Y$_{3}$Al$_{5}$O$_{12}$ garnet, rhenium on the yttrium site ($\mathrm{Re_{Y}}$) by DD-RSH-CAM => shortest Re–O separation, defect charge +4 1.99 angstrom, off-center displacement of Re (charge state +4) 0.02 angstrom, shortest Re–O separation, defect charge +3 2.02 angstrom, off-center displacement of Re (charge state +3) 0.00 angstrom, shortest Re–O separation, defect charge +2 2.10 angstrom, off-center displacement of Re (charge state +2) 0.00 angstrom
rhombohedral Pb$_{2}$ZrTiO$_{6}$ (PZT 50/50) (R3m), rhenium on the lead site ($\mathrm{Re_{Pb}}$), on the 3a site with 9 O neighbours at a mean 2.77 Å by DFT (r2SCAN) (remark: this charge state isn't settled) => shortest Re–O separation, defect charge +4 1.68 angstrom, off-center displacement of Re (charge state +4) 0.99 angstrom, shortest Re–O separation, defect charge +2 1.90 angstrom, off-center displacement of Re (charge state +2) 0.84 angstrom, shortest Re–O separation, defect charge 0 2.02 angstrom, off-center displacement of Re (charge state 0) 1.41 angstrom
HfSiO4 (I41/amd), Re on Hf's site by DD-RSH-CAM => shortest Re–O separation, defect charge 0 2.02 angstrom, off-center displacement of Re (charge state 0) 0.36 angstrom, shortest Re–O separation, defect charge -1 2.10 angstrom, off-center displacement of Re (charge state -1) 0.00 angstrom, shortest Re–O separation, defect charge -2 2.12 angstrom, off-center displacement of Re (charge state -2) 0.60 angstrom